DFT results

When the point defect Ta_Al in NiAs-type AlAs (1 in every 18 substituted) is calculated with r²SCAN+SOC, the electronic density of states near the Fermi level (within about 0.4 eV) is 0.198 states/eV per atom. When the point defect C_i (q = 0) in Ti3Mo3Al2 in R32 (32-site supercell) is calculated with LDA, the electronic density of states near the Fermi level (within about 0.4 eV) is 1.012 states/eV per atom.